Computed values

With r2SCAN meta-GGA, we obtain for ScFeNiP2 (#119) an absorption of a small sphere in water (400 to 700 nm) of 15 μm²/μm³ and an absorption of a small sphere in water (700 to 1350 nm) of 5.8 μm²/μm³.
Calculations on La5Ir2Ge (#140) with r2SCAN meta-GGA yield an absorption of a small sphere in water (400 to 700 nm) of 15 μm²/μm³ and an absorption of a small sphere in water (700 to 1350 nm) of 5.6 μm²/μm³.